With r2SCAN, we obtain for Gd₂O₂Te [I4/mmm] (temperature: 300) (remark: without scattering by spins) a r2SCAN-BTE phonon thermal conductivity at room temperature, maximised over all directions of 6.51 W m-1 K-1, an isotopically pure average lattice thermal conductivity at room temperature (r2SCAN, BTE) of 5.03 W m-1 K-1, a r2SCAN phonon thermal conductivity in the a direction at room temperature from Boltzmann transport theory of 6.51 W m-1 K-1, a lattice thermal conductivity along the b axis at room temperature (BTE, r2SCAN) of 6.51 W m-1 K-1 and a κph ∥ c (300 K, BTE, r2SCAN) of 1.92 W m-1 K-1. Calculations on wurtsalt ZnZrN₂ with r2SCAN yield an ε_elec from r2SCAN of 7.95. Calculations on TlBiSe₂ [P3̄m1] with r²SCAN+rVV10 yield a theoretical density of 7.95 g/cm³, an energy above the convex hull of competing phases of 27 meV atom⁻¹ and a cohesive energy per atom of 3.05 eV/atom. Calculations on Cs₂SmReN₄ [P2₁/m] with r2SCAN (remark: 4f moments left out) yield a total magnetic moment per atom of 0.0 μB/atom. Calculations on Pt₃TeSe₂ [P3̄m1] (spin-orbit: if heavy) with the Boltzmann equation for a metal (on r²SCAN's electron-phonon coupling, with PBEsol's spin-orbit correction) yield an intrinsic (phonon-limited) resistivity ρe-ph at room temperature (r²SCAN plus SOC correction, if any) of 22.50 μΩ·cm, an electron-phonon resistivity at room temperature along the direction of highest conductivity of 17.25 μΩ·cm, an electrical resistivity anisotropy ratio (max/min) of 3.34, a r2SCAN electron mean free path at room temperature, including any spin-orbit correction of 6.2 nm, a Drude relaxation time at room temperature (r2SCAN, with any spin-orbit correction) of 9.5 fs and a r2SCAN square-wire resistivity ρ (w = 8 nm, T = 300 K, any SOC correction included) of 28.0 μΩ·cm. Calculations on Dy2RhAg [Fm-3m] with r2SCAN yield a ρph(300 K) along the best-conducting direction (r2SCAN) of 14.99 μΩ·cm, a resistivity anisotropy ρ_max/ρ_min (r2SCAN) of 1.00, an electrical resistivity due to phonon scattering at 77 K, calculated with Ziman's formula and the r2SCAN functional of 3.24 μΩ·cm, a temperature coefficient of resistivity (TCR) due to electron-phonon scattering at room temperature, calculated with r2SCAN of 0.342 % per K, a Drude mean free time of electrons at room temperature from the r2SCAN functional of 10.6 fs and a plasma energy ħω_p (r2SCAN) of 5.54 eV. Calculations on a (100)-oriented surface of (SF₃)(BF₄) [I4̄] with r²SCAN+rVV10 (remark: perhaps lowered by a distortion) yield a surface energy σ of 0.1 J/m^2. Calculations on LiBa₂UO₄N [Cmme] with r2SCAN yield a formation energy from the elements of -2.7 eV/atom.